First-principles data

an isolated Ti adatom on a freestanding 2H-phase WSe2 monolayer biaxially stretched by 4% was studied in r2SCAN+rVV10 (remark: depends on the cell's size; the same atoms are lower as another defect; not checked against measurements), where its neutral formation energy referenced to hcp Ti equals 2.84 eV.

Within optB88-vdW//rev-vdW-DF2, the formation of AlF* and N(CH3)2* from Al(N(CH3)2)F* on the Ni2Al3(10-11) surface terminated by aluminum (remark: this method puts whole depositions too far uphill) is found to have a ΔE of reaction with adsorbates at infinite separation of -0.19 eV.

Within PBEsol ΔSCF on r2SCAN+rVV10 geometries, a C atom (in C5H16NSi, which has no bond to the surface; bonded to 3 H and Si; one of 3 alike) of reacted SiMe3(NMe2) (turned into C5H16NSi (with H from the slab, with no bond to the surface)) on zinc-blende ZnS(110), with one H2S for each top Zn, a third of them split into SH and H (coverage 0.82 per nm²) (remark: its lab check passed, but had no case like this; the surface is metastable, as it has a lower form; other products may be lower) is found to have a C 1s core-level binding energy (CLBE, from the surface's pre-adsorption vacuum level, aligned to one measured peak) of 290.44 eV.

An N atom (bonded to 3 Si at 1.80 to 1.81 Å; 3.2 Å from the defect's centre; 1.0 Å into the 4H-SiC from the interface at the C face (000-1) of 4H-SiC) at interstitial H (charge -1; 0.2 Å into the amorphous SiO2 from the interface at the C face (000-1) of 4H-SiC) in a stack of nitrided SiO2 on the 4H-SiC{0001} faces was studied in HSE06 ΔSCF (remark: atoms' shifts narrowly missed their lab check; one small model of the interface; atoms move off their sites), where its N 1s BE (vs. 4H-SiC VBM, calibrated to one measured line) equals 395.83 eV.

Within r2SCAN meta-GGA, S in an interstitial position (S_i) in titanium disilicide (TiSi2) (#70) (another low site, S takes a site of Si and pushes that atom out, S next to 5 Ti and 7 Si, host Si displaced off the lattice sites, 0.06 Å from the nearest ideal Si site) (remark: rough, from a coarse k-mesh) is found to have a trace of the relaxation volume tensor of 17.1 Å³.

the reaction (CH3)2NNH2* → N(CH3)2* + NH2* on Mo(110) precovered with 10.7 CO per nm² (1.12 nm² cell) was studied in harmonic transition-state theory on optB88-vdW//rev-vdW-DF2 (remark: the same calculation in rev-vdW-DF2 missed its lab check on clean surfaces' barriers; any barrier to entering the layer is left out; may be too fast, as any rise to the separated fragments isn't counted), where its log10 of the unblocked reaction probability per gas-surface encounter at 300 °C (no blocking by the layer) equals -5.2.

Within ωB97M-V/C-PCM//B3LYP-D4, Zr–N bond breaking by HF(aq) aided by H3O⁺(aq) at an oxidized zirconium nitride surface (cluster model: ZrF3-NHZr(OH)3) (3 further explicit waters, etchant at 1 mol/L, its parts already together, a path on which the metal first binds the new group) (remark: this method missed its lab check; the metal has fewer neighbors than in many solids, so may react far more easily than its film; the metal may hold too few waters; ωB97M-V's barriers on metals are below measured ones; forms with a further bridge, which can be much lower, were left out) is found to have an activation free energy at 25 °C (largest rise from the reactants or any earlier minimum) of 38.2 kJ mol⁻¹ and a log10 of the Eyring rate constant per bond (s⁻¹) at 25 °C and 1 M preassociated etchant of 6.1.

Ga-N bond breaking by HF(aq) plus H3O⁺(aq) in GaN modeled as a GaCl2(H2O)-NHGa(OH)2(H2O) cluster (3 further explicit waters, etchant at 1 mol/L, its parts already together, a path on which the metal first binds the new group) was studied in PBE0-D3(BJ)/SMD//B3LYP-D4 (remark: this method missed its lab check; includes the metal's uptake of water; the metal may hold too few waters; forms with a further bridge, which can be much lower, were left out), where its Gibbs energy change ΔG for forming the prereaction complex from the separated reactants at 25 °C equals -30.0 kJ mol⁻¹, its first transition-state free energy referenced to the reactants at infinite separation (gallium–fluorine bond formation, 25 °C) equals -10.6 kJ mol⁻¹, its relative free energy of the pre-cleavage intermediate carrying a new non-aqua ligand on the metal (25 °C, sum of isolated reactants set to zero) equals -34.9 kJ mol⁻¹, its Gibbs free energy of TS2 (Ga–N bond cleavage) relative to the separated reactants at 25 °C equals 33.6 kJ mol⁻¹ and its product-complex free energy at 25 °C, referenced to the free reactants equals -54.5 kJ mol⁻¹.

Within DFT (PBEsol), the band of the symmetric Ge-H stretch of GeH3 bonded to Sn (one mode per cell) at the reacting site after the step Ge2H6(g) → GeH3* + GeH3* (at the two atoms of one dimer (bare Si and bare Sn)) on Si(001)-2×1 with all other surface sites capped by H (2.4 nm² cell) (remark: the product may have lower forms) is found to have a bond length averaged over the stretching bonds of 1.535 Å.

An O atom (bonded to 1 In and 2 Ga; 2.85 Å from the defect) (the higher in coupling of 2 such) at an O vacancy holding two H (charge +2; as one H on metal and a hydroxyl; the missing O was bonded to 3 Ga; nearest metals Ga at 2.0 Å, Ga at 2.1 Å, Ga at 2.3 Å, Ga at 2.8 Å and Ga at 3.1 Å) in non-crystalline In-Ga oxide of metal composition In:Ga = 1:2 was studied in LAK on r2SCAN geometries (remark: such values missed their lab check; a learned potential made the glass), where its ¹⁷O C_Q equals 4.69 MHz.

Within HSE06 on r2SCAN geometries, an O atom (bonded to 3 Ga; 3.51 Å from the defect) at an O vacancy holding one H (charge -1; as H on metal; the missing O was bonded to 3 Ga; nearest metals Ga at 1.7 Å, Ga at 1.8 Å, Ga at 2.2 Å, Zn at 2.9 Å and Ga at 3.1 Å) in non-crystalline Ga-Zn oxide of metal composition Ga:Zn = 2:1 (remark: such values missed their lab check; a learned potential made the glass; metals trap two of the electrons) is found to have a ¹⁷O C_Q of 6.08 MHz.

Within DFT (PBEsol), P at a substitutional site (P_Ta) in bcc elemental tantalum (remark: this method missed its lab check) is found to have a trace of the relaxation volume tensor of -5.6 Å³, a dE_f/dε for biaxial strain in the (110) plane, tension positive of 69 meV/% and a strain derivative of the defect formation energy under uniaxial tension along [100] of 19 meV/%.

O on P's site next to S on P's site in zinc-blende GaP (F-43m) (charge +1, spin 1/2, about Cs symmetry, nucleus: P with 4 Ga at 2.36 to 2.37 Å, 9.81 Å from the atom with the most spin) was studied in HSE06 hybrid DFT (remark: this charge is never the stable one; the isotropic part lacks core polarization), where its smallest-magnitude principal value of the ³¹P hyperfine tensor equals 5.26 MHz, its ³¹P principal hyperfine coupling constant (intermediate in magnitude) equals 5.33 MHz and its largest-magnitude principal value of the ³¹P hyperfine tensor equals 8.73 MHz.

In diffusion via vacancies in tungsten monocarbide (WC) (#187) (on W's site, paired with a vacancy of W) was studied in r2SCAN meta-GGA, where its Q_Bader(In), lowest-energy state equals 1.12 e, its μ(In) in the lowest-energy state equals 0 Bohr magnetons, its ground-state relaxation volume equals 3.7 Å³, its d_min(In-C) in the lowest-energy configuration equals 2.31 Å and its d_min(In-W) in the lowest-energy configuration equals 2.94 Å.

Within r2SCAN meta-GGA, an additional rhodium atom in the amorphous Na2Si2O5 matrix (charge -1, mean over cells' lowest sites) (remark: a learned potential made the glass) is found to have a Rh Bader charge of -0.49 e and a net spin moment of 0.0 Bohr magnetons.

Within r2SCAN meta-GGA, cleavage along the (0001) plane of gallium sesquioxide (Ga2O3) (#167) (corundum-type structure, cut between atomic planes 0.60 Å apart, with Ga outermost on both sides) is found to have an energy per unit area to pull the two half-crystals rigidly apart by 1.05 Å of 3.213 J/m2, an energy per unit area to pull the two half-crystals rigidly apart by 1.4 Å of 4.011 J/m2, an energy per unit area to pull the two half-crystals rigidly apart by 1.9 Å of 4.684 J/m2, an energy per unit area to pull the two half-crystals rigidly apart by 2.6 Å of 5.100 J/m2, an energy per unit area to pull the two half-crystals rigidly apart by 3.6 Å of 5.283 J/m2 and an unrelaxed cleavage energy at full separation of 5.334 J/m2.

the gas-phase ligand exchange MoCp(CO)2(NO) + Al(CH3)3 → Mo(CH3)(CO)2(NO) + Al(CH3)2Cp was studied in r2SCAN-D4//ωB97X-D3(BJ) (ωB97X-V for some structures) (remark: not checked against measurements; the saddle lies below the separated products), where its activation enthalpy ΔH‡ at 298 K for the singlet pathway from isolated reactants equals 175.7 kJ mol⁻¹.

An O atom (bonded to 2 In and 2 Zn; 3.77 Å from the defect) at an O vacancy (charge 0; the missing O was bonded to 4 In; nearest metals In at 1.4 Å, In at 2.0 Å, In at 2.4 Å, In at 2.8 Å and Zn at 3.7 Å) in non-crystalline In-Zn oxide of metal composition In:Zn = 2:1 was studied in r2SCAN meta-GGA (remark: such values missed their lab check; a learned potential made the glass), where its ¹⁷O C_Q equals -1.89 MHz and its EFG tensor asymmetry equals 0.46.

Within PBEsol on r2SCAN geometries, Re diffusion via vacancies in tantalum(III) nitride (TaN) (#189) (on Ta's site, paired with a vacancy of Ta) (remark: not checked against measurements; activation energies built on it missed their lab check) is found to have an energy barrier for migration parallel to [001] of 3.95 eV, an upper-bound migration barrier for diffusion in the (001) plane of 5.47 eV, an upper limit on the migration energy for diffusion in all three dimensions of 5.80 eV and a highest saddle-point energy for solute jumps, relative to the most stable solute–vacancy pair of 3.05 eV.

Within optB86b-vdW on r2SCAN geometries, Be diffusion via vacancies in dinickel silicide (Ni2Si) (#62) (on Ni's site, paired with a vacancy of Ni, axes b < a < c) (remark: not checked against measurements) is found to have a vacancy–solute binding energy, positive for attraction of 0.14 eV.

Within binary-encounter-Bethe (BEB) theory on G0W0 levels//ωB97X-D3(BJ), gaseous CHI2 (name: diiodomethyl radical) (remark: not checked against measurements) is found to have an ionization rate constant K_iz for Maxwellian electrons at T_e = 2 eV of 8.1e-16 m³/s, an ionization rate constant K_iz for Maxwellian electrons at T_e = 3 eV of 5.4e-15 m³/s, an ionization rate constant K_iz for Maxwellian electrons at T_e = 5 eV of 2.9e-14 m³/s and an ionization rate constant K_iz for Maxwellian electrons at T_e = 10 eV of 1.2e-13 m³/s.

Within transition-state theory with Eckart tunneling on r2SCAN-D4//ωB97X-D3(BJ), the gas-phase protolysis Co(EtCp)2 + HCl → Co(EtCp)Cl + EtCpH (EtCpH: 1-ethylcyclopentadiene) (remark: the same calculation in ωB97M-V missed its lab check on rates; part of the path wasn't followed, so the barrier may be higher; needs a change of spin, so may be far slower) is found to have a log₁₀ k_∞(100 °C) on the quartet PES (k_∞ in cm³ molecule⁻¹ s⁻¹) of -24.3, a log₁₀ k_∞(200 °C) on the quartet PES (k_∞ in cm³ molecule⁻¹ s⁻¹) of -21.8, a log₁₀ k_∞(300 °C) on the quartet PES (k_∞ in cm³ molecule⁻¹ s⁻¹) of -20.2 and a log₁₀ k_∞(400 °C) on the quartet PES (k_∞ in cm³ molecule⁻¹ s⁻¹) of -19.1.

Within harmonic transition-state theory on rev-vdW-DF2, the dissociation Si3H8* → SiH3SiHSiH3* + H* on the mixed Ru/Si-terminated RuSi(110) surface (CsCl structure) precovered with 2.1 tmm per nm² (0.97 nm² cell, tmm: trimethylenemethane) (remark: this method missed its lab check on clean surfaces' barriers; the barrier may be far too high, as the path may not begin at the reactant's lowest pose) is found to have a log10 of the unblocked reaction probability per gas-surface encounter at 300 °C (no blocking by the layer) of 0.0.

SiCl adsorbed on Si/Ti-terminated Ti5Si3(0001) (1.44 nm² cell) was studied in r2SCAN+rVV10//rev-vdW-DF2 (remark: not checked against measurements; run without spin, with rev-vdW-DF2's change with spin added; the program warned about an electronic state), where its average formation energy per adsorbate at a coverage of 0.7 nm⁻², relative to gas-phase SiH4, HCl and H2 equals -1.73 eV, its average formation energy per adsorbate at a coverage of 2.1 nm⁻², relative to gas-phase SiH4, HCl and H2 equals -1.75 eV and its average formation energy per adsorbate at a coverage of 11.1 nm⁻², relative to gas-phase SiH4, HCl and H2 equals -1.14 eV.